| Crystal | Space group | Case | lab value | Functional | Result |
|---|---|---|---|---|---|
| AlN | F-43m | at 3 GPa | AlN (P63mc) at ambient pressure: thermal conductivity 260 W/(m K) (substrate ceramic) | PBEsol | lattice thermal conductivity at 300 K, averaged over x, y and z 309.5 W m⁻¹ K⁻¹; isotopically pure lattice thermal conductivity κ_pure at 300 K, averaged over x, y and z 310.1 W m⁻¹ K⁻¹ |
| rhombohedral MgAl2SiO6 | R-3, #148 | - | - | RS-DDH | theoretical minimum direct band gap 9.383 eV |